crystal; space group; system; functional; remark; result
dolomite-type barium titanium borate; -; -; DD-r2SCANH with spin-orbit coupling; -; DD-r2SCANH minimum direct gap minus fundamental gap 0.00 eV
Pt2As2N; P-3m1; -; r2SCAN; -; cell volume per atom 18 Å3/atom
Li4Ba3As4; Immm, orthorhombic; -; r2SCAN+rVV10; -; "particle elongation (Gibbs–Wulff construction) 1.06; ECS flatness 1.045; area fraction of the dominant facet family in the Wulff shape 28 %; mean specific surface energy of the Wulff polyhedron 0.75 J/m2; formation energy E_f of 5 nm NPs -0.986 eV atom⁻¹; ECS sphericity 0.95"
Li4Ag4In; I4/mmm, tetragonal; -; r2SCAN; -; ΔE_f -0.2 eV atom⁻¹
CsBaI3; Pnma, orthorhombic; (110) slab; r2SCAN+rVV10; -; surface energy per unit area 0.3 J/m2
tetragonal lead(II) titanate; -; (102) slab; r2SCAN; -; surface energy per unit area 0.8 J/m2
Cu4TiS4; I-42m; -; HSE06; -; "calculated lowest direct bandgap 2.79 eV; density ρ 4.48 g/cm³; decomposition energy (negative if stable) -63 meV per atom"
orthorhombic lanthanum indium oxide; -; carbon in an interstitial position (C_i); r2SCAN; with one O atom pushed out of its site; "single-atom carbon binding energy in the host -5.27 eV; effective volume of one added carbon atom 12.6 Å³"